According to harmonic transition-state theory on RPBE//rev-vdW-DF2, the reaction Co(iPr-amd)2* → Co(iPr-amd)* + iPr-amd* on Si-terminated CoSi2(111) precovered with 6.1 H per nm² (1.49 nm² cell, iPr-amd: N,N'-diisopropylacetamidinate) (remark: the barrier may be far too high, as the path may not begin at the reactant's lowest pose; a lower path may have been missed; may be too fast, as any rise to the separated fragments isn't counted; may be bound too weakly, as this method favours another spin; the reactant is unbound in this method, so this means little) has a log10 of the rate constant of the forward reaction in s⁻¹ at 200 °C of 2.2, a log10 of the rate constant of the forward reaction in s⁻¹ at 300 °C of 3.9 and a log10 of the rate constant of the forward reaction in s⁻¹ at 400 °C of 5.1.
According to harmonic transition-state theory on RPBE//rev-vdW-DF2, the decomposition of adsorbed SiH3Cl to adsorbed SiH2Cl and adsorbed H on silicon-terminated C54 TiSi2(111) with 8.8 preadsorbed bromine atoms per square nanometer (slab cell with a surface area of 1.36 nm²) (remark: the surface itself rearranges; the layer rearranges into a lower form than its reference; the layer has a lower arrangement that the search missed; the barrier may be too high, as the path starts above the reactants' lowest state; counts from the reactant's rearranged layer; the top may be too high, as its layer is in a higher form than the reactant's; the search may have missed a lower arrangement of the layer; may include a further rebuilding of the surface; the layer is metastable; the reactant is unbound in this method, so this means little) has a log10 of the rate constant of the forward reaction in s⁻¹ at 200 °C of -17.6, a log10 of the rate constant of the forward reaction in s⁻¹ at 300 °C of -12.6 and a log10 of the rate constant of the forward reaction in s⁻¹ at 400 °C of -9.0.